DFT results

formula, symmetry, case, theory, remark, result
HfZrO4, Pc, "Sc on Hf's site next to interstitial H, net spin 1 μB at charge -1 and 0 μB at charge -2", HSE06, one charge is never the lowest (negative U); the host also self-traps holes; such energies were too low in their lab check, "photon energy of vertical emission on hole capture at charge -2, if radiative 0.80 eV"
monoclinic HfO2, -, "Ti incorporated on the Hf sublattice paired with a N interstitial defect (Ti_Hf–N_i), M_tot = 0 μ_B at q = -1, M_tot = 1 μ_B at q = -2, metastable state at q = -2", DD-r²SCAN, one charge is never the lowest (negative U); the host also self-traps holes; such values missed their lab check, "photon energy of vertical emission on hole capture at charge -2, if radiative 3.39 eV; vertical excitation energy from the VBM to the defect level, initial charge state -1 5.60 eV"